First-principles data

According to DFT (PBEsol), C3NTi4 (space group Pm-3m) (+3% axial strain in the [001] direction) has a min. optical phonon freq. at Γ (imag. as negative) of 260.6 cm-1.
According to MACE-MPA-0 (machine-learned potential), AsLi2NPb (space group P4/mmm) ((001) in-plane biaxial strain of +1%, no out-of-plane cell relaxation) (remark: without LO-TO splitting) has an ω_max(Γ) of 468 cm-1.
According to DFT (PBEsol), K2FeCoSe4 (space group C2) has a D(E) averaged from about 0.2 eV below to about 0.2 eV above EF of 0.490 states/eV per atom, a spin polarisation in the vicinity of the Fermi level of 84.61 % and a maximum local spin moment of 2.683 μ_B.
At the PET-OMat-S (machine-learned potential) level, Al2AsSb (space group P3m1) (+4.5% uniaxial strain along [1-100]) shows a volume per atom of 27 Å^3/atom.
According to revTPSS, GeSiTaZr (space group Pmmm) has a D(E) averaged from about 0.2 eV below to about 0.2 eV above EF of 0.464 states/eV per atom.
According to DFT (PBEsol), Ge2IrPt (space group Pmc2_1) (-1.6% (001) biaxial strain) has a volume per atom of 15 Å^3/atom.
According to DFT (PBEsol), Au2O4Pb (space group I4_1/a) has a theoretical min. direct gap of 0.636 eV.
At the DFT (PBEsol) level, Fe3AlH (space group Pm-3m) (-0.8% uniaxial strain along [110]) shows a D(E) averaged from about 0.2 eV below to about 0.2 eV above EF of 0.716 states/eV per atom, a spin polarisation in the vicinity of the Fermi level of -83.45 %, a maximum local spin moment of 1.873 μ_B, an E(ε) − E(0) of 0.378 meV/atom and a uniaxial tensile stress (negative in compression) of -1.661 GPa.